Computed values

pyrophanite (MnTiO3) (R-3) (start: r²SCAN) was studied in G₀W₀@r²SCAN, where its QP gap E_g from r2SCAN-based G0W0 equals 3.33 eV, its G0W0/r2SCAN lowest spin-allowed direct bandgap equals 3.37 eV, its energy separation between spin-up and spin-down conduction band edges from one-shot GW on r2SCAN equals 0.00 eV and its exchange splitting of the valence band maximum from G₀W₀ on top of r²SCAN equals 0.00 eV. Within G₀W₀@r²SCAN, zinc molybdenum oxide (ZnMo2O4) (Fd-3m) (start: r²SCAN) is found to have a QP gap E_g from r2SCAN-based G0W0 of 1.99 eV, a G0W0/r2SCAN lowest spin-allowed direct bandgap of 1.99 eV, an energy separation between spin-up and spin-down conduction band edges from one-shot GW on r2SCAN of 0.00 eV and an exchange splitting of the valence band maximum from G₀W₀ on top of r²SCAN of 0.00 eV.